Simulation summary

ωB97M-V/SMD//B3LYP-D4 with no outer waters predicts that Mn(C₂H₇NO)(OH)(H₂O)₃⁺ (aq) (octahedral, sextet, ligand bound by 1 alcohol OH and 1 amine N, protonated at coordinated alcohol O; ligand, in any protonation state: ethanolamine) has an intrinsic atomic orbital charge on Mn of 1.42 e, an intrinsic atomic orbital charge on the ethanolamine ligand of 0.18 e, a mean intrinsic atomic orbital charge per water ligand of 0.07 e, an intrinsic atomic orbital charge on the hydroxide ligand of -0.80 e, an intrinsic atomic orbital charge on the most positive H of 0.429 e and a spin population on Mn of 4.79.